{"formula": "orthorhombic LaMgIn", "sg": "Imma", "xc": "r2SCAN", "lanthanum electric field gradient (Vzz) [×10²¹ V/m²]": 9.48, "lanthanum electric field gradient (EFG) asymmetry parameter": 0.92, "magnitude of CQ(La) [MHz]": 47.2, "maximum lanthanum nuclear quadrupole resonance (NQR) frequency [MHz]": 9.20, "magnesium electric field gradient (Vzz) [×10²¹ V/m²]": 0.59, "magnesium electric field gradient (EFG) asymmetry parameter": 0.50}
{"formula": "monoclinic Sr2AgZn3", "sg": "Cm", "xc": "r2SCAN", "first-neighbor distance r(Zn–Zn) [angstrom]": 2.70, "shortest Ag–Zn bond length [angstrom]": 2.77, "shortest Sr–Zn bond length [angstrom]": 3.22, "shortest Sr–Ag bond length [angstrom]": 3.24}
{"formula": "monoclinic Rb4GeSiSe6", "sg": "Cm", "xc": "r²SCAN+rVV10 shifted to the HSE06 gap", "computed energy difference ΔE (absorption onset minus band gap) [eV]": 0.37, "E_onset (direct absorption, α = 10/μm) [eV]": 3.96, "direct-transition absorption coefficient α(589 nm) [per μm]": 0.00, "ideal solar cell efficiency for a 0.5 μm thick absorber with direct absorption only [%]": 4.8}
{"formula": "monoclinic RbBaNbS4", "sg": "P2_1/m", "xc": "r²SCAN+rVV10", "magnitude of CQ(Ba) [MHz]": 31.7, "maximum barium nuclear quadrupole resonance (NQR) frequency [MHz]": 18.0, "niobium electric field gradient (Vzz) [×10²¹ V/m²]": -4.03, "niobium electric field gradient (EFG) asymmetry parameter": 0.23, "magnitude of CQ(Nb) [MHz]": 31.2, "maximum niobium nuclear quadrupole resonance (NQR) frequency [MHz]": 5.17}
{"formula": "Na2Pb2(CO3)3", "sg": "Amm2", "xc": "r2SCAN", "density-of-states mass of conduction electrons [mₑ]": 0.77, "effective density of states in the conduction band at 300 K [cm⁻³]": 1.7e+19, "CB1–CB2 separation [eV]": 0.40, "effective mass (holes) [mₑ]": 1.2, "density of states effective mass of holes [mₑ]": 1.3, "effective density of states for holes at T = 300 K [cm⁻³]": 3.5e+19}
{"formula": "monoclinic Zn2CoF6", "sg": "C2/c", "xc": "r²SCAN+U", "density-of-states mass of conduction electrons [mₑ]": 0.49, "effective density of states in the conduction band at 300 K [cm⁻³]": 8.5e+18, "energy offset of the next same-spin conduction band [eV]": 0.51, "density of states effective mass of holes [mₑ]": 25, "effective density of states for holes at T = 300 K [cm⁻³]": 3.1e+21, "spacing between the uppermost valence band and the next one of like spin [eV]": 0.00}
{"formula": "triclinic AsP2O7", "sg": "P1", "xc": "r2SCAN", "shear modulus μ [GPa]": 38.4, "elastic modulus [GPa]": 92.2, "Poisson's ratio ν": 0.20, "density ρ [g/cc]": 3.30, "B [GPa]": 46.1, "universal anisotropy index (5G_V/GR + KV/KR − 6)": 1.4}
{"formula": "cubic Ir2NiGa", "sg": "Fm-3m", "xc": "r2SCAN", "magnetic moment [μB per atom]": 0.49}
{"formula": "tetragonal Ca2Zn3GaAl4", "sg": "P-4m2", "xc": "r2SCAN", "shear modulus μ [GPa]": 38.9, "elastic modulus [GPa]": 97.4, "Poisson's ratio ν": 0.25, "density ρ [g/cc]": 3.90, "B [GPa]": 65.7, "universal anisotropy index (5G_V/GR + KV/KR − 6)": 0.19}
{"formula": "orthorhombic Cu8ZnGe2", "sg": "Immm", "xc": "r2SCAN", "real part of the dielectric function at 633 nm": -14, "optical dielectric constant (imaginary part, 633 nm)": 7.9}
{"formula": "orthorhombic ZrZnGe", "sg": "Pnma", "xc": "r2SCAN", "bare plasma frequency ωpl [eV]": 2.18, "root-mean-square Fermi velocity [×10⁵ m/s]": 4.90, "ρλ [×10⁻¹⁶ Ω m²]": 56.7, "minimum plasma energy ħω_p [eV]": 2.02, "highest plasma frequency ωp in any direction [eV]": 2.28, "ρλ along the most favorable axis [×10⁻¹⁶ Ω m²]": 52.8}
{"formula": "tetragonal CrRu5Si4", "sg": "P4/mmm", "xc": "HSE06", "computed band gap Eg [eV]": 0.00}